Within r2SCAN+rVV10, LiC5H3O2N4·2H2O (space group P1) is found to have a Pugh ratio (K/G) of 2.61, a compressional wave velocity of 5.02 km/s, a vt of 2.53 km/s, an average sound velocity of 2.83 km/s, a characteristic Debye temperature Θ of 407 K and a minimal lattice thermal conductivity (k_min) of 1.3 W m⁻¹ K⁻¹. Within r2SCAN+rVV10, BaAg₂SiSe₂S₂ (space group Fmm2) is found to have a mass density of 5.19 g cm⁻³. Within r2SCAN+rVV10, Ba₂PuS₆ (space group P4₂/nmc) is found to have an average atomic basin volume of barium from Bader analysis of 26.0 Å^3, an average atomic basin volume of plutonium from Bader analysis of 17.8 Å^3 and an average atomic basin volume of sulfur from Bader analysis of 26.8 Å^3. Within DFT (r2SCAN), Rh2CuAl3 (space group P4/mmm) is found to have a ρλ product along the least favorable axis of 19.1 ×10⁻¹⁶ Ω m². Within DFT (r2SCAN), Zr2O(AsO4)2 (space group Cmce) is found to have an electron density-of-states effective mass of 1.7 m0, an electron effective density of states (Nc) at 300 K of 5.7e+19 cm^-3, an energy separation between the two lowest conduction bands of 0.00 eV, an effective mass (holes) of 3.9 m0, a hole DOS effective mass of 5.8 m0 and an effective density of states for holes at T = 300 K of 3.5e+20 cm^-3. Cu₃(SeO₃)₂F₂ (space group C2/m) was studied in r2SCAN+U+rVV10, where its critical temperature for antiferromagnetic order equals 71 K, its TMF equals 176 K, its paramagnetic Curie temperature θp equals -166 K, its bandwidth of spin-wave excitations equals 125 meV, its max. magnon speed equals 28 km/s and its minimum spin-wave velocity equals 5.7 km/s. YPd₄ (space group Imma) was studied in DFT (r2SCAN), where its nearest-neighbour spacing d(Pd–Pd) equals 2.64 Å and its nearest-neighbour Y–Pd distance equals 2.84 Å. Cs₂HgWCl₆ (space group R3̄m) was studied in r2SCAN+U+rVV10, where its ΔE to next VB (same spin) equals 0.16 eV. Within r2SCAN+rVV10, C8H11N5O4 (space group P-1) is found to have a mean Bader charge on carbon atoms of 0.99 e, a mean Bader charge on hydrogen atoms of 0.34 e, a mean Bader charge on oxygen atoms of -1.25 e and a mean Bader charge on nitrogen atoms of -1.33 e. LaPtBi (space group P6₃mc) was studied in r2SCAN+rVV10, where its nearest-neighbour Pt–Bi distance equals 2.78 Å and its nearest-neighbour La–Pt distance equals 3.14 Å. Pb₃OSeS (space group P2₁/m) was studied in r2SCAN+rVV10, where its V/N equals 25 Å3/atom. Within DFT (r2SCAN), Ta9W (space group P21/m) is found to have an average atomic basin volume of tantalum from Bader analysis of 17.6 Å^3 and an average atomic basin volume of tungsten from Bader analysis of 20.0 Å^3. Within hybrid DFT (HSE06), C₁₀H₉ClN₂O₄ (space group Pc) is found to have a calculated electronic band gap of 3.7 eV. Within DFT (r2SCAN), Hf₆CrIn₂ (space group P6̄2m) is found to have a Vzz at the Cr nucleus of 6.05 ×10²¹ V/m², an asymmetry parameter of the electric field gradient at Cr of 0.02, a Cr NQCC (absolute value) of 22.0 MHz, a highest Cr NQR frequency of 11.0 MHz, a Vzz at the In nucleus of 17.0 ×10²¹ V/m² and an asymmetry parameter of the electric field gradient at In of 0.00. RhPtZn₆ (space group Pmm2) was studied in DFT (r2SCAN), where its N_4d(EF) of Rh in states/(eV·Rh atom) equals 0.48, its N_5d(EF) of Pt in states/(eV·Pt atom) equals 0.21 and its N_3d(EF) of Zn in states/(eV·Zn atom) equals 0.007. K₂PtIn₂O₆ (space group C2/m) was studied in DFT (r2SCAN), where its electron density-of-states effective mass equals 0.44 m0, its electron effective density of states (Nc) at 300 K equals 7.4e+18 cm^-3, its energy separation between the two lowest conduction bands equals 0.54 eV, its effective mass (holes) equals 3.5 m0, its hole DOS effective mass equals 4.7 m0 and its effective density of states for holes at T = 300 K equals 2.6e+20 cm^-3. Ba10N5ICl4 (space group R-3m) was studied in hybrid DFT (HSE06), where its calculated electronic band gap equals 1.9 eV. Pd5Pt7 (space group C2/m) was studied in DFT (r2SCAN), where its ρλ product along the least favorable axis equals 12.3 ×10⁻¹⁶ Ω m² and its spin polarisation of the current equals 6 %. Within DFT (r2SCAN), LaCuGa₃ (space group I4̄m2) is found to have a N_5d(EF) of La in states/(eV·La atom) of 0.44, a N_4f(EF) of La in states/(eV·La atom) of 0.075, a N_3d(EF) of Cu in states/(eV·Cu atom) of 0.085, a N_4s(EF) of Ga in states/(eV·Ga atom) of 0.016 and a N_4p(EF) of Ga in states/(eV·Ga atom) of 0.20. Within DFT (r2SCAN), HfPdAl (space group P6̄2m) is found to have an average atomic basin volume of hafnium from Bader analysis of 14.4 Å^3, an average atomic basin volume of palladium from Bader analysis of 26.9 Å^3 and an average atomic basin volume of aluminum from Bader analysis of 10.6 Å^3. Hf₃Fe₇Co₂ (space group R3̄m) was studied in DFT (r2SCAN), where its total DOS at the Fermi energy calculated with SOC equals 0.66 per eV per atom and its cohesive energy Ec including the spin-orbit interaction equals 5.14 eV per atom. CaAg₂Al₂ (space group I4/mmm) was studied in DFT (r2SCAN), where its λ_dip (reflectance) equals 410 nm and its R_min at the reflectivity dip equals 48 %. BaTb₂ZnO₅ (space group Pnma) was studied in DFT (r2SCAN), where its electron density-of-states effective mass equals 0.99 m0, its electron effective density of states (Nc) at 300 K equals 2.5e+19 cm^-3, its energy separation between the two lowest conduction bands equals 0.00 eV, its effective mass (holes) equals 1.0 m0, its hole DOS effective mass equals 1.7 m0 and its effective density of states for holes at T = 300 K equals 5.7e+19 cm^-3. Within DFT (r2SCAN), Fe₆CoRu (space group R3̄m) is found to have a calculated electronic band gap of 0.0 eV.